Simulation summary

- 6H-SiC (P6_3mc), substitutional In on the Si site (site 3 of 3), substituted fraction x = 1/24: PET-OMAD-S+D3(BJ) (machine-learned potential) energy of substitution 4.34 eV
- β-AgMgSb, substitutional Bi on the Sb site, substituted fraction x = 1/8: PET-OMat-S (machine-learned potential) energy of substitution 0.18 eV
- TaGe2 (P3_212), substitutional Al on the Ge site, substituted fraction x = 1/18: MACE-MPA-0 (machine-learned potential) energy of substitution -0.33 eV
- AgCu2Sn (Pmn2_1), substitutional Ge on the Sn site, substituted fraction x = 1/8: PET-OMat-S (machine-learned potential) energy of substitution 0.22 eV
- Hf3S4Se2 (P-3m1), substitutional P on the Se site, substituted fraction x = 1/8: MACE-MPA-0+D3(BJ) (machine-learned potential) energy of substitution 1.93 eV
- Mg2CdZnS4 (R3m), substitutional Br on the S site (next to 3 Mg and 1 Zn), substituted fraction x = 1/16: r²SCAN (remark: doubtful) energy of substitution 1.95 eV
- CaCoAuAl9 (P-6m2), substitutional Ga on the Al site (10-fold site), substituted fraction x = 1/18: PET-MAD-S 1.6 (machine-learned potential) energy of substitution 0.15 eV
- LiH2OBr (Cmcm), substitutional I on the Br site, substituted fraction x = 1/8: SevenNet-l3i5 (machine-learned potential) energy of substitution 0.69 eV
- demicheleite-(Br) (BiSBr), substitutional Cd on the Bi site, substituted fraction x = 1/8: PBE+D3(BJ) energy of substitution 1.41 eV
- Ga5P2As3 (Cm), Si substituting for As (site 2 of 3), 1 in 9: GGA-PBE (remark: doubtful) energy of substitution 1.27 eV
- Al2PAs (R3m), substitutional S on the As site, +1.5% biaxial strain in the (0001) plane (cubic {111}), 1 in 7 substituted: GGA-PBEsol energy of substitution -0.06 eV
- SnGe5Si2 (P3m1), substitutional Bi on the Sn site, substituted fraction x = 1/4: GGA-PBE energy of substitution 0.91 eV
- cubic ReO3 (Pm-3m), substitutional vanadium on the Re site, substituted fraction x = 1/8: RPBE (remark: doubtful) energy of substitution -1.40 eV
- Sc2InN3 (P-3m1), substitutional Si on the In site, +3% biaxial strain in the (0001) plane (cubic {111}), 1 in 4 substituted: DFT-LDA energy of substitution 0.01 eV
- Mo2SSe2Te (P3m1), P substituting for Te, 1 in 4: MACE-MPA-0+D3(BJ) (machine-learned potential) energy of substitution 0.04 eV
- anti-NiAs-type NbN, substitutional Zr on the Nb site, substituted fraction x = 1/18: PET-OMAD-S (machine-learned potential) energy of substitution -1.23 eV
- Cs2SnBrI5 (I4mm), substitutional Nb on the Sn site, substituted fraction x = 1/4: GGA-PBEsol energy of substitution -0.72 eV
- CuZn2GaS4 (I-42m), Ag substituting for Zn, 1 in 8: GGA-PBE (remark: doubtful: it includes the strain energy of another functional's geometry) energy of substitution 1.85 eV
- W2Se3Te (P-3m1), I substituting for Se (site 1 of 3), 1 in 18: GGA-PBE (remark: doubtful: it includes the strain energy of another functional's geometry) energy of substitution 2.01 eV
- WMoO6 (P4mm), substitutional Nb on the Mo site, substituted fraction x = 1/4: r²SCAN (remark: doubtful: it includes the strain energy of another functional's geometry) energy of substitution -0.84 eV
- alpha-Ge3N4, substitutional In on the Ge site (site 2 of 2), substituted fraction x = 1/12: DFT-LDA (remark: doubtful: it includes the strain energy of another functional's geometry) energy of substitution 2.86 eV
- W3MoS8 (Imm2), substitutional Fe on the Mo site, substituted fraction x = 1/4: PBE+D3(BJ) energy of substitution 3.02 eV
- Sn3GeO8 (Immm), substitutional Sb on the Sn site (site 1 of 2), substituted fraction x = 1/6: MACE-MPA-0 (machine-learned potential) energy of substitution 0.98 eV
- TaTeF2 (P4/mmm), As substituting for Te, 1 in 8: PET-OMat-S (machine-learned potential) energy of substitution 0.40 eV
- GeSiO4 (P-42_1m), substitutional Al on the Si site, substituted fraction x = 1/4: PET-OMat-S (machine-learned potential) energy of substitution 0.88 eV
- hexagonal La2O3 (P-3m1), Sr substituting for La, 1 in 12: GGA-PBEsol energy of substitution 3.74 eV
- B2S2Te (I41md), Sb substituting for S, 1 in 12: PET-OMat-S (machine-learned potential) energy of substitution 2.06 eV
- α-Al2O3 (R-3c), substitutional W on the Al site, substituted fraction x = 1/16: GGA-PBEsol (remark: doubtful: it includes the strain energy of another functional's geometry) energy of substitution 6.76 eV
- SnGeO2 (P4/nmm), substitutional F on the O site (next to 4 Ge), substituted fraction x = 1/16: rVV10 (remark: doubtful) energy of substitution 0.31 eV
- theta-CuGa2 (P4/mmm), Ni substituting for Cu, 1 in 8: DFT-LDA energy of substitution -0.82 eV
- Ga3AlAs4 (P-42m), substitutional Ge on the Ga site (site 2 of 2), -1.2% (001) epitaxial strain, dopant fraction 1/12: MS2 (remark: doubtful: it includes the strain energy of another functional's geometry) energy of substitution 1.56 eV
- SnZnSeTe (P3m1), substitutional Cu on the Sn site (3-fold site), substituted fraction x = 1/8: rev-vdW-DF2 energy of substitution 1.12 eV